Simulation summary

| formula | symmetry | method | lowest zone-centre optic mode frequency (negative when imaginary) [cm-1] | average κ$_L$ at 300 K [W m-1 K-1] | average lattice thermal conductivity of the isotopically pure crystal at 300 K [W m-1 K-1] |
|---|---|---|---|---|---|
| AlBN2 | Pmc21 | DFT (PBEsol) | 251.3 | 72.80 | 73.98 |